DFT results

rock-salt silver fluoride (Fm-3m, No. 225), +1% biaxial strain in the (110) plane, other dimensions held
functional: AM05
calculated band gap: 0.0 eV
measured: unstrained AgF (Fm-3m): band gap = 2.8 eV

FePtPdNi (Pmmm, No. 47)
functional: vdW-DF-cx
calculated band gap: 0.0 eV

SrRuO3 (I4/mcm), -2.4% biaxial strain in the (100) plane, other dimensions held
functional: PBEsol
calculated band gap: 0.0 eV
measured: unstrained SrRuO3 (Pnma): band gap = 0 eV (a metal, no gap)

CsAsTe2 (P4/mbm)
functional: LDA
calculated band gap: 0.0 eV